Simulation summary

Calculations on trichloro(cyclopentadienyl)hafnium adsorbed on a full inhibitor layer of (dimethylamino)trimethylsilane (bound by SiMe3(NMe2) → SiC5H14N* + ½ H2; 1.9 per nm²) on pristine Ru(0001) (simulation cell cross-section 1.57 nm²) with transition-state theory on optB88-vdW//r²SCAN+rVV10 (remark: not checked against measurements; it binds more strongly between the inhibitors; rates may be too high at low temperature; with estimated vibrations) yield a log10 of the molecular desorption rate constant in s⁻¹ at 150 °C of 11.4 and a log10 of the molecular desorption rate constant in s⁻¹ at 250 °C of 12.7.

With transition-state theory on HSE06-D3(BJ)//r²SCAN+rVV10, we obtain for MoCl5 adsorbed on a full inhibitor layer of (dimethylamino)trimethylsilane (bound by SiMe3(NMe2) + H* → SiC3H9* + C2H7N; 2.5 per nm²) on amorphous Si2N2O with 1.7 NH2, 3.4 OH and 3.4 NH per nm² (1.18 nm² cell) (remark: not checked against measurements; its electronic state is in doubt; one patch of a glass that a learned potential made; the slab has a lower form; with estimated vibrations) a log10 of the molecular desorption rate constant in s⁻¹ at 250 °C of 12.8.

Calculations on bis(ethylbenzene)molybdenum adsorbed on a full inhibitor layer of acetic acid (bound by AcOH → C2H3O2* + ½ H2; 7.4 per nm²) on pristine W(110) (simulation cell cross-section 1.48 nm²) with transition-state theory on rev-vdW-DF2//r²SCAN+rVV10 (remark: not checked against measurements; with estimated vibrations) yield a log10 of the molecular desorption rate constant in s⁻¹ at 150 °C of 12.3.

With transition-state theory on optB88-vdW//r²SCAN+rVV10, we obtain for tetrakis(dimethylamido)hafnium adsorbed on a full inhibitor layer of butanethiol (bound by BuSH → C4H9S* + ½ H2; 5.9 per nm²) on pristine Mo(110) (simulation cell cross-section 1.54 nm²) (remark: not checked against measurements; with estimated vibrations) a log10 of the molecular desorption rate constant in s⁻¹ at 150 °C of 10.8 and a log10 of the molecular desorption rate constant in s⁻¹ at 250 °C of 12.4.

With transition-state theory on r²SCAN+rVV10, we obtain for bis(ethylbenzene)molybdenum adsorbed on a full inhibitor layer of acetic acid (bound by AcOH → C2H3O2* + ½ H2; 5.6 per nm²) on bare TiN(100) (1.78 nm² cell) (remark: not checked against measurements; with estimated vibrations) a log10 of the molecular desorption rate constant in s⁻¹ at 150 °C of 12.7.

With transition-state theory on HSE06-D3(BJ)//r²SCAN+rVV10, we obtain for (tert-butyl)phosphine adsorbed on Si(100) (2×1) reconstructed surface with every dimer atom capped by one H (simulation cell cross-section 1.18 nm²) (remark: not checked against measurements) a log10 of the molecular desorption rate constant in s⁻¹ at 150 °C of 12.1 and a log10 of the molecular desorption rate constant in s⁻¹ at 250 °C of 12.9.

Calculations on (cyclopentadienyl)tris(dimethylamido)hafnium adsorbed on a full inhibitor layer of acetylacetone (enol) (bound by Hacac → C5H7O2* + ½ H2; 2.7 per nm²) on pristine Cu(111) (simulation cell cross-section 1.48 nm²) with transition-state theory on optB88-vdW//r²SCAN+rVV10 (remark: not checked against measurements; the inhibitors move aside, over an unknown barrier; with estimated vibrations) yield a log10 of the molecular desorption rate constant in s⁻¹ at 150 °C of 8.3, a log10 of the molecular desorption rate constant in s⁻¹ at 250 °C of 10.4 and a log10 of the molecular desorption rate constant in s⁻¹ at 350 °C of 11.7.

With transition-state theory on ωB97M-V//r²SCAN+rVV10, we obtain for H2 adsorbed on a full inhibitor layer of butylphosphonic acid (bound by BuPO3H2 + OH* → PC4H10O3* + H2O; 0.7 per nm²) on model SiOCH: methylated a-SiO2, 2.8 Si-CH3 nm⁻², 1.4 OH nm⁻² (simulation cell cross-section 1.45 nm²) (remark: r2SCAN+rVV10 missed its lab check on layers' densities and losses; one patch of a glass that a learned potential made; the slab may have a lower form) a log10 of the molecular desorption rate constant in s⁻¹ at 450 °C of 13.1.

Calculations on (cyclopentadienyl)tris(dimethylamido)hafnium adsorbed on a full inhibitor layer of 1,2,4-triazole (bound by triazole + NH2* → C2H2N3* + NH3; 3.4 per nm²) on amorphous Si3N4 with 4.3×10¹⁴ cm⁻² NH2 and 4.3×10¹⁴ cm⁻² NH (simulation cell cross-section 1.16 nm²) with transition-state theory on ωB97M-V//r²SCAN+rVV10 (remark: not checked against measurements; one patch of a glass that a learned potential made; the slab has a lower form; with estimated vibrations) yield a log10 of the molecular desorption rate constant in s⁻¹ at 150 °C of 10.0 and a log10 of the molecular desorption rate constant in s⁻¹ at 250 °C of 12.1.

With transition-state theory on r²SCAN+rVV10, we obtain for tetrakis(dimethylamido)hafnium adsorbed on a full inhibitor layer of (dimethylamino)trimethylsilane (bound by SiMe3(NMe2) + H* → SiC3H9* + C2H7N; 3.0 per nm²) on monoclinic ZrO2(-111), hydroxylated (4.5 bridging OH per nm²) (simulation cell cross-section 1.33 nm²) (remark: not checked against measurements; with estimated vibrations) a log10 of the molecular desorption rate constant in s⁻¹ at 150 °C of 12.1.

Calculations on HfCl4 adsorbed on a full inhibitor layer of (dimethylamino)trimethylsilane (bound by SiMe3(NMe2) + H* → SiC3H9* + C2H7N; 3.9 per nm²) on amorphous Ta2O5 film surface with an areal OH density of 4.7/nm² (simulation cell cross-section 1.27 nm²) with transition-state theory on HSE06-D3(BJ)//r²SCAN+rVV10 (remark: not checked against measurements; one patch of a glass that a learned potential made; the slab has a lower form; with estimated vibrations) yield a log10 of the molecular desorption rate constant in s⁻¹ at 150 °C of 11.0, a log10 of the molecular desorption rate constant in s⁻¹ at 250 °C of 12.1 and a log10 of the molecular desorption rate constant in s⁻¹ at 350 °C of 12.7.

Calculations on a full inhibitor layer of 1,3-dimethylimidazol-2-ylidene (bound by IMe → IMe*) on amorphous Al2O3 film surface with an areal OH density of 7.2/nm² (1.11 nm² supercell, coverage of 0.9 molecules/nm²) with transition-state theory on HSE06-D3(BJ)//r²SCAN+rVV10 (remark: r2SCAN+rVV10 missed its lab check on layers' densities and losses; one more molecule would fit; one patch of a glass that a learned potential made; the slab has a lower form) yield a log10 of the molecular desorption rate constant in s⁻¹ at 150 °C of -2.7, a log10 of the molecular desorption rate constant in s⁻¹ at 250 °C of 1.3, a log10 of the molecular desorption rate constant in s⁻¹ at 350 °C of 4.0 and a log10 of the molecular desorption rate constant in s⁻¹ at 450 °C of 5.9.

With transition-state theory on rev-vdW-DF2//r²SCAN+rVV10, we obtain for (cyclopentadienyl)tris(dimethylamido)hafnium adsorbed on a full inhibitor layer of aniline (bound by aniline + OH* → C6H6N* + H2O; 4.2 per nm²), less one molecule per cell, on amorphous HfO2 film surface with an areal OH density of 6.7/nm² (simulation cell cross-section 1.19 nm²) (remark: not checked against measurements; one patch of a glass that a learned potential made; with estimated vibrations) a log10 of the molecular desorption rate constant in s⁻¹ at 150 °C of 11.8.

Calculations on bis(ethylcyclopentadienyl)ruthenium adsorbed on a full inhibitor layer of acetic acid (bound by AcOH → C2H3O2* + ½ H2; 6.8 per nm²) on pristine Co(0001) (simulation cell cross-section 1.47 nm²) with transition-state theory on rev-vdW-DF2//r²SCAN+rVV10 (remark: not checked against measurements; with estimated vibrations) yield a log10 of the molecular desorption rate constant in s⁻¹ at 150 °C of 12.7.

With transition-state theory on r²SCAN+rVV10, we obtain for (dimethylamino)trimethylsilane adsorbed on Ge(100) (2×1) reconstructed surface with every dimer atom capped by one H (simulation cell cross-section 1.28 nm²) (remark: not checked against measurements) a log10 of the molecular desorption rate constant in s⁻¹ at 150 °C of 12.5.